PtPd2Ni4 (R3m), (11-20) slab, 4.0 Å thick film by DFT (r2SCAN) => net magnetic moment μ 0.73 μB per atom
KNa2CrO4 (I-42m), (100) slab, 11.5 Å thick film by r²SCAN+rVV10 => net magnetic moment μ 0.12 μB per atom
K2AuCoO4 (Amm2), (010) surface, 11.1 Å film by PBEsol+U => net magnetic moment μ 0.25 μB per atom
HfTaNb2Ni4Si8 (I4mm) by EV93 => net magnetic moment μ 0.10 μB per atom
Hf2Co4Ga3 (C2/m), (110) surface, 11.1 Å film by DFT (r2SCAN) (remark: doubtful: the cells may be in different spin or electronic states, so their differences needn't come from the stated change) => net magnetic moment μ 0.33 μB per atom
FeIr2Pd (R-3m), (11-20) slab, 8.1 Å thick film by DFT (PBEsol) => net magnetic moment μ 0.63 μB per atom
IrCo8 (I4/mmm), (001) slab, 7.0 Å thick film by HSEsol (remark: doubtful: the cells may be in different spin or electronic states, so their differences needn't come from the stated change) => net magnetic moment μ 1.86 μB per atom
Co5Ir7 (Cmmm) by DFT (PBEsol) => net magnetic moment μ 0.44 μB per atom
LiNbO3-type LiUO3, (11-20) slab, 10.8 Å thick film by LDA+U => net magnetic moment μ 0.20 μB per atom
MoRh2Co (I4/mmm) by r²SCAN+rVV10 => net magnetic moment μ 0.49 μB per atom
Cs2RbFeF6 (Fm-3m), (110) slab, 13.0 Å thick film by HISS => net magnetic moment μ 0.50 μB per atom
Ni7Zn3 (C2/m), (010) slab, 3.6 Å thick film by DFT (r2SCAN) (remark: doubtful) => net magnetic moment μ 0.38 μB per atom
TiPtIn (P-62m) by LAK => net magnetic moment μ 0.16 μB per atom
Fe3Pt (I4/mmm), (100) slab, 9.1 Å thick film by DFT (r2SCAN) => net magnetic moment μ 2.39 μB per atom
RbMoPO5Cl (P4/nmm), (100) slab, 12.9 Å thick film by hybrid DFT (HSE06) => net magnetic moment μ 0.11 μB per atom
Sc2Cr2CSi2 (C2/m), (100) slab, 12.7 Å thick film by DFT (PBEsol) => net magnetic moment μ 0.26 μB per atom
Ruddlesden-Popper Sr3Fe2O6, (101) slab, 11.2 Å thick film by hybrid DFT (HSE06) (remark: not the ground state) => net magnetic moment μ 0.91 μB per atom
K2UF6 (P-62m), (10-10) surface, 11.3 Å film by DFT (PBEsol) => net magnetic moment μ 0.22 μB per atom
SrMnSi, (100) film, around 10 Å in thickness, indices relative to the ordered structure's axes, outermost Sr exchanged for La by optPBE-vdW (remark: doubtful) => net magnetic moment μ 0.33 μB per atom
Ca2ScOsO6 (P21/c), (010) surface, 8.4 Å film by hybrid DFT (HSE06) (remark: not the ground state) => net magnetic moment μ 0.30 μB per atom
BaLaNiRuO6 (I-4), (100) surface, 5.5 Å film by DFT (PBEsol) => net magnetic moment μ 0.30 μB per atom
La3IrO7 (Cmcm) by PBEsol+SOC (remark: doubtful) => net magnetic moment μ 0.09 μB per atom
Rb2NiCl5 (I4mm), (100) slab, 7.0 Å thick film by vdW-DF2 => net magnetic moment μ 0.12 μB per atom
EuZnAl3 (F222) by hybrid DFT (HSE06) => net magnetic moment μ 1.41 μB per atom